Computed values

* β-Si3N4(0001) surface with OH and NH densities of 6.0 and 6.0 nm⁻², respectively, reaction Hacac → acac* + H* (by O-H scission, opening one of the surface's Si-N bonds; Hacac = acetylacetone (enol)), 1.50 nm² cell, gas at 10 Pa: transition-state theory on HSE06-D3(BJ)//r2SCAN+rVV10 (remark: r2SCAN+rVV10 missed its lab check on sticking probabilities; the slab has a lower form; with estimated vibrations) log10 of the surface reaction rate constant relative to the adsorbed state, k in s⁻¹, T = 250 °C -8.8
* elementary step Mo(CO)3* + * → Mo(CO)2* + CO* on Mo(321): harmonic transition-state theory on rev-vdW-DF2 (remark: this method missed its lab check on barriers) lg(k_fwd/s⁻¹) at 200 °C 8.6, lg(k_fwd/s⁻¹) at 300 °C 9.4, lg(k_fwd/s⁻¹) at 400 °C 9.9, log10 of the reverse rate constant in s⁻¹ at 300 °C, per site at unit coverages 7.0